First-principles data

Q: What does HSE06 give for Cl_i in amorphous ZnSnO3 (mean over sites) (remark: this method missed its lab check; a learned potential made the glass; only 2 of 6 sites gave a value)?
A: The Et − EV, vertical transition 0 → +1 is -0.15 eV, the vertical defect level below Ec, charge state 0 to +1 is 2.60 eV, the Et − EV, vertical transition -1 → 0 is 0.09 eV and the vertical defect level below Ec, charge state -1 to 0 is 2.49 eV.

Task: estimate the r²SCAN result for amorphous tantalum titanium oxide (Ta0.91Ti0.09O2.455) (remark: a learned potential made the glass).
Answer: zero-frequency dielectric constant 20.394

Task: estimate the r2SCAN+rVV10 result for amorphous silicon calcium phosphorus boron oxide (Ca/(Si+Ca+P+B) = 0.29, P/(Si+Ca+P+B) = 0.11, B/(Si+Ca+P+B) = 0.08) (remark: a learned potential made the glass).
Answer: mass density 2.57 g/cm3

Task: estimate the r2SCAN+rVV10 result for amorphous Si51La34B15 oxide (remark: a learned potential made the glass).
Answer: harmonic cV at 100 K 0.210 kJ/(kg K), harmonic cV at 150 K 0.306 kJ/(kg K), harmonic cV at 200 K 0.381 kJ/(kg K), harmonic cV at 250 K 0.442 kJ/(kg K), harmonic cV at 300 K 0.492 kJ/(kg K) and harmonic cV at 400 K 0.566 kJ/(kg K)

Task: estimate the r2SCAN+rVV10 result for amorphous SiC6.5N0.833 (density 2.851 g/cm³) (remark: a learned potential made the glass; the alloy has partly unmixed; this method failed its lab check; its conductivities tend to be low).
Answer: κAF(100 K) 0.439 W/m·K, κAF(150 K) 0.794 W/m·K, κAF(200 K) 1.13 W/m·K, κAF(250 K) 1.41 W/m·K, κAF(400 K) 1.99 W/m·K and κAF(500 K) 2.21 W/m·K

Task: estimate the r2SCAN+rVV10 result for amorphous Te-Ge-Se (33 at.% Ge and 6 at.% Se, balance Te) (remark: a learned potential made the glass; this method failed its lab check; its conductivities tend to be low).
Answer: κAF(100 K) 0.126 W/m·K, κAF(150 K) 0.131 W/m·K, κAF(200 K) 0.133 W/m·K, κAF(250 K) 0.134 W/m·K, κAF(400 K) 0.135 W/m·K and κAF(500 K) 0.135 W/m·K

Task: estimate the r2SCAN+rVV10 result for amorphous Te-Se-Ge-In (31 at.% Se, 26 at.% Ge and 8 at.% In, balance Te) (remark: a learned potential made the glass).
Answer: mass density 5.093 g/cm3, elastic modulus 21.261 GPa, mean coordination number (MCN) 2.837, mean bond length ⟨d⟩ 2.592 Å and E_form -0.133 eV atom⁻¹

Task: estimate the r2SCAN+rVV10 result for amorphous silicon sodium phosphorus boron oxide (Na/(Si+Na+P+B) = 0.2, P/(Si+Na+P+B) = 0.16, B/(Si+Na+P+B) = 0.12) (remark: a learned potential made the glass).
Answer: harmonic cV at 100 K 0.309 kJ/(kg K), harmonic cV at 150 K 0.461 kJ/(kg K), harmonic cV at 200 K 0.587 kJ/(kg K), harmonic cV at 250 K 0.691 kJ/(kg K), harmonic cV at 300 K 0.779 kJ/(kg K) and harmonic cV at 400 K 0.914 kJ/(kg K)